With DFT-PBEsol, we obtain for the Al4Ni3Pt(110) surface in P4/mmm (thickness t = 4.1 Å) a workfunction of 4.9 eV. With DFT (LDA), we obtain for the (100) surface of SnSi4CGe4 in Imm2 (5.7 Å film) a workfunction of 4.6 eV. Calculations on the Al4CuRu(100) surface in I422 (thickness t = 11.9 Å) with DFT-PBE yield a workfunction of 4.2 eV. With DFT-PBEsol, we obtain for the CuTh2(101) surface in I4/mcm (thickness t = 6.7 Å) a workfunction of 3.3 eV. Calculations on the OY(001) surface in Fm-3m (thickness t = 7.2 Å) with DFT-PBE yield a workfunction of 2.7 eV. With DFT-PBE, we obtain for the Cu2RhZr3(100) surface in Cmmm (thickness t = 6.8 Å) a workfunction of 3.8 eV. With DFT-PBEsol, we obtain for the CrCuSe2(11-20) surface in R3m (thickness t = 5.5 Å) a workfunction of 5.0 eV. With DFT-PBEsol, we obtain for the Al2CuRu(110) surface in P4/mmm (thickness t = 6.4 Å) a workfunction of 4.8 eV. Calculations on the rock salt NTi(110) surface in Fm-3m (thickness t = 10.4 Å) with DFT-PBE yield a workfunction of 3.1 eV. When NTi (Fm-3m) is measured, the work function is 3.74 eV. With DFT (LDA), we obtain for the (001) surface of rutile WO2 in P42/mnm (6.7 Å film) a workfunction of 4.5 eV. In the lab, WO2 (P21/c) shows a work function of 4.95 eV. Calculations on the Al2Co(001) surface in I4/mmm (thickness t = 8.3 Å) with DFT-PBEsol yield a workfunction of 3.4 eV. Calculations on the CrSi2(110) surface in I4/mmm (thickness t = 6.5 Å) with DFT-PBE (remark: doubtful) yield a workfunction of 4.3 eV. When CrSi2 (P6222) is measured, the work function is 3.7 eV.